Computed values

Within HSE, Ag2MgSe4Te [P2/m] is found to have a theoretical band gap of 0.00 eV.

Within M05-2X, beta-Ga2Se3 [Cc] (+0.5% uniaxial strain along [010]) is found to have a theoretical band gap of 4.69 eV. In the lab, unstrained Ga2Se3 (β, Cc) shows a band gap of 1.98 eV (300 K, indirect, optical absorption).

Co3NiSi4Ti2 [C222] was studied in HSE, where its theoretical band gap equals 0.00 eV.

Within HSE, CuSb2Sn [I-42d] (under biaxial strain of +0.75% in the (001) plane) is found to have a theoretical band gap of 0.00 eV.